Calculated properties

PBEsol on HSE06 geometries predicts that a calcium atom occupying a gallium lattice site paired with an iron atom occupying a gallium lattice site in hexagonal gallium nitride (charge -1, spin 5/2, about Cs symmetry, nucleus: Ga with 4 N at 1.89 to 1.97 Å, 3.29 Å from the atom with the most spin, mean of 2 alike) (remark: the isotropic part lacks core polarization) has an isotropic ⁶⁹Ga hyperfine coupling a of 10.9 MHz and an axial ⁶⁹Ga hyperfine coupling b (A∥ = a + 2b) of 0.99 MHz.

PBEsol on HSE06 geometries predicts that an oxygen divacancy in beta-gallium oxide in C2/m (charge +1, spin 1/2, on the O site with 3 Ga at a mean 1.91 Å and the O site with 3 Ga at a mean 1.87 Å, about C1 symmetry, nucleus: Ga with 4 O at 1.83 to 1.91 Å, 5.79 Å from the atom with the most spin) (remark: this charge is never the stable one; the isotropic part lacks core polarization) has an isotropic ⁶⁹Ga hyperfine coupling a of 59.9 MHz and an axial ⁶⁹Ga hyperfine coupling b (A∥ = a + 2b) of 1.72 MHz.